Q: What does DFT (PBEsol) give for tetragonal SnBe2SiP4 (I-4) (remark: doubtful)?
A: The mean electronic relative permittivity is 10.66 and the long-wavelength refractive index (mean over directions) is 3.265.

Q: What does TASK give for In2SSe2 (I41md)?
A: The hole mass (harmonic mean over directions) is 0.615 m_e.

Task: estimate the hybrid DFT (HSE06) result for orthorhombic GaInAu2O4 (Pmma).
Answer: calculated band gap 0.9 eV

Q: What does vdW-DF3-opt1 give for monoclinic Ag4SiGeSe6 (Cm) (remark: doubtful: it includes the strain energy of another functional's geometry)?
A: The energy of formation is -0.1 eV per atom.

Q: What does PET-OMat-S (machine-learned potential) give for ZnAlSbTe (R3m) (+2% uniaxial strain along [1-100])?
A: The energy relative to the unstrained cell is 2.500 meV/atom and the uniaxial stress, positive in tension is 1.317 GPa.

Q: What does PBEsol+DMFT give for CaMnAgGe2 (F222)?
A: The largest lasting moment of a d shell in the paramagnet is 3.516 μB and the largest instantaneous moment of a d shell is 3.657 μB.

Task: estimate the hybrid DFT (HSE06) result for trigonal BaLaKF6 (P3).
Answer: mean electron mass 0.64 electron masses

Task: estimate the DFT (PBEsol) result for BaYCuSe3 (Cmcm) (-2% biaxial strain in the (001) plane).
Answer: energy relative to the unstrained cell 7.486 meV/atom and mean in-plane stress, positive in tension -2.510 GPa

Q: What does PBEsol+DMFT give for monoclinic Fe3Co2 (C2/m) ((001) in-plane biaxial strain of -2.4%)?
A: The largest lasting moment of a d shell in the paramagnet is 2.038 μB and the largest instantaneous moment of a d shell is 2.479 μB.

Task: estimate the MGGAC result for tetragonal In5NP4 (I-4).
Answer: calculated band gap 1.1 eV

Q: What does r²SCAN+D3(BJ) give for monoclinic Bi3SbTe6 (Pm)?
A: The energy of formation is -0.2 eV per atom.

Task: estimate the BEEF-vdW result for monoclinic TiZrTe4Br4 (C2).
Answer: volume 33 Å³ per atom

Q: What does DFT (PBEsol) give for orthorhombic HgSe (Cmc21)?
A: The highest zone-centre vibration of the computed cell is 175.3 cm⁻¹.

Task: estimate the DFT (r2SCAN) result for LiNbO3-type ZnSnO3 (R3c) (+1.5% uniaxial strain along [0001]).
Answer: volume 11 Å³ per atom

Q: What does DFT (PBEsol) give for tetragonal PtS (+2.25% shear, axes [110] and [001])?
A: The energy relative to the unstrained cell is 0.822 meV/atom and the shear stress is 0.642 GPa.

Task: estimate the MACE-MPA-0 (machine-learned potential) result for orthorhombic Sn2Ag2CaBa (Imm2).
Answer: shear modulus (Hill average) 20.17 GPa, Young's modulus (Hill average) 51.04 GPa, Poisson's ratio (Hill average) 0.265, longitudinal speed of sound in a polycrystal 3.193 km/s, transverse speed of sound in a polycrystal 1.805 km/s and elastic Debye temperature 196.4 K

Q: What does DFT (r2SCAN) give for monoclinic Ti2CuSb2P (Cm)?
A: The energy of formation is -0.4 eV per atom.

Task: estimate the GFN1-xTB (tight binding) result for cubic Be4Te3O (P-43m).
Answer: shear modulus (Hill average) 52.46 GPa, Young's modulus (Hill average) 129.0 GPa, elastic constant C11 135.8 GPa, elastic constant C12 51.11 GPa, elastic constant C44 60.53 GPa and Poisson's ratio (Hill average) 0.229

Q: What does r²SCAN-L give for cubic BiSnPd4 (F-43m) (in the Ag4SnBi lattice)?
A: The density of states within about 0.2 eV of the Fermi level is 1.130 states/eV per atom.

Q: What does DFT (PBEsol) give for Co4Pd (C2/m)?
A: The lattice constant a is 4.317 Å, the lattice constant b is 12.81 Å, the lattice constant c is 2.546 Å, the density is 9.988 g/cm³, the mean distance to the nearest neighbour is 2.408 Å and the mean distance from Pd to its 12 nearest neighbours is 2.586 Å.

Q: What does MACE-MPA-0 (machine-learned potential) give for trigonal Zn2BeCdS4 (P3m1)?
A: The volume is 20 Å³ per atom.

Task: estimate the DFT (PBEsol) result for trigonal BaSrZn2SiAl (P3m1).
Answer: bulk modulus 44 GPa

Task: estimate the vdW-DF2 result for HfPtPd2 (P4/mmm).
Answer: lowest optical phonon at the zone centre (negative if imaginary) 82.07 cm⁻¹

Q: What does hybrid DFT (HSE06) give for rhombohedral MgCd4S3Te2 (R3m)?
A: The calculated band gap is 0.9 eV.